{"formula": "threefold-coordinated Si atom with one dangling bond and three O neighbours, near the interface between SiO2 and Si0.5Ge0.5(001) strained to the Si lattice", "case": "3.6 Å into the amorphous SiO2 from interface 2, total charge 0, reaction: Si-F + H2O → Si-OH + HF", "xc": "HISS", "remark": "one path at one site in one model; the products have a lower arrangement; not checked against measurements", "energy of the final state relative to the neutral passivated site alone and H2O in the gas [eV]": 0.58}
{"formula": "dangling bond on an As atom bonded to two Ga atoms and one In atom close to the In0.5Ga0.5As(110)/Al2O3 interface", "case": "1.1 Å into the In0.5Ga0.5As from interface 2, the lower (110) face of In0.5Ga0.5As against Al2O3, total charge 0, reaction: As-H + H2O → As-OH + H2", "xc": "HSE06 hybrid DFT", "remark": "one path at one site in one model; an end point may not be fully relaxed; not checked against measurements", "energy of the final state relative to the neutral passivated site alone and H2O in the gas [eV]": 0.84}